Simulation summary

When polar orthorhombic HfO₂ (space group Pca2_1) with 12.5% of the cations replaced by Sc and 6.25% by Mo (fully relaxed at zero stress, one Hf₂₆Sc₄Mo₂O₆₄ special quasirandom structure, uniform switching path that exchanges the polar and spacer layers) is calculated with DFT-LDA (remark: the same calculation in r2SCAN+rVV10 missed its lab check; another path to the same state is lower; real films switch at far lower fields), the ideal coercive field from the steepest point of the switching energy profile, forward is 15.8 MV/cm and the intrinsic E_c from the steepest slope of the path (backward) is 16.1 MV/cm.
When polar orthorhombic Hf₀.₅Zr₀.₅O₂ (space group 29) with a cation-site Ce fraction of 12.5% (biaxially strained (-2%) (111) film, single Hf₁₄Zr₁₄Ce₄O₆₄ SQS, coherent polarization reversal by exchange of the polar and nonpolar spacer layers) is calculated with DFT (PBEsol) (remark: the same calculation in r2SCAN+rVV10 missed its lab check; real films switch at far lower fields), the ideal coercive field from the steepest point of the switching energy profile, forward is 6.5 MV/cm and the intrinsic E_c from the steepest slope of the path (backward) is 3.8 MV/cm.
When Hf₀.₅Zr₀.₅O₂, polar orthorhombic Pca21 structure, O sublattice 1.56% vacant with no charge compensation (ε = +2% (biaxial), (001) film, Hf₁₆Zr₁₆O₆₃ SQS supercell, uniform P reversal, oxygen moving across the cation planes via a Pbcm structure) is calculated with DFT (r2SCAN) (remark: the same calculation in r2SCAN+rVV10 missed its lab check; real films switch at far lower fields), the ideal coercive field from the steepest point of the switching energy profile, forward is 15.3 MV/cm and the intrinsic E_c from the steepest slope of the path (backward) is 15.3 MV/cm.
We ran r²SCAN+rVV10 on wurtzite AlN with 25% Be and 25% Ti on the cation sublattice (stress-free, single Al₂₄Be₁₂Ti₁₂N₄₈ special quasirandom structure, collective polarization reversal through the hexagonal-BN-like intermediate) (remark: this method missed its lab check; real films switch at far lower fields) and found that its ideal coercive field from the steepest point of the switching energy profile, forward is 12.2 MV/cm and its intrinsic E_c from the steepest slope of the path (backward) is 10.3 MV/cm.
We ran DFT (PBEsol) on HfO₂ (polar orthorhombic Pca2₁) doped with Y on 6.25% of the cation sublattice and charge-balanced by vacancies on 1.56% of O sites (-2% biaxially strained (001) film, disorder represented by a single Hf₃₀Y₂O₆₃ SQS, concerted polarization flip along the tetragonal pathway) (remark: the same calculation in r2SCAN+rVV10 missed its lab check; real films switch at far lower fields) and found that its ideal coercive field from the steepest point of the switching energy profile, forward is 15.1 MV/cm and its intrinsic E_c from the steepest slope of the path (backward) is 10.2 MV/cm.
When oxygen-deficient, yttrium-doped HfO₂ in the polar Pca21 structure (compensating vacancies on 3.12% of O sites, dopants on 12.5% of cation sites and filling adjacent cation layers one by one along the c axis) (crossing pathway (O through the cation planes, via Pbcm), uniform ferroelectric switching in a Hf₂₈Y₄O₆₂ supercell at zero stress) is calculated with DFT (r2SCAN) (remark: the same calculation in r2SCAN+rVV10 missed its lab check; a more distorted form of the stress-free polar phase is lower; includes an atom's hop to another site; real films switch at far lower fields), the ideal coercive field from the steepest point of the switching energy profile, forward is 21.6 MV/cm and the intrinsic E_c from the steepest slope of the path (backward) is 22.3 MV/cm.
When Hf₀.₂₅Zr₀.₇₅O₂ (polar orthorhombic Pca2₁) doped with Sc on 12.5% of the cation sublattice and charge-balanced by vacancies on 3.12% of O sites (cell relaxed to zero stress, single Zr₂₁Hf₇Sc₄O₆₂ SQS, all units switched together via the tetragonal structure) is calculated with DFT (r2SCAN) (remark: the same calculation in r2SCAN+rVV10 missed its lab check; probably an upper bound; real films switch at far lower fields), the ideal coercive field from the steepest point of the switching energy profile, forward is 4.9 MV/cm and the intrinsic E_c from the steepest slope of the path (backward) is 4.2 MV/cm.
We ran r²SCAN+rVV10 on wurtzite AlN with 8.33% Ca and 8.33% Hf on the cation sublattice ((0001) thin film, in-plane biaxial strain -1%, one Al₄₀Ca₄Hf₄N₄₈ quasirandom supercell, homogeneous ferroelectric switching along the path through the planar h-BN-like configuration) (remark: this method missed its lab check; real films switch at far lower fields) and found that its ideal coercive field from the steepest point of the switching energy profile, forward is 35.7 MV/cm and its intrinsic E_c from the steepest slope of the path (backward) is 34.3 MV/cm.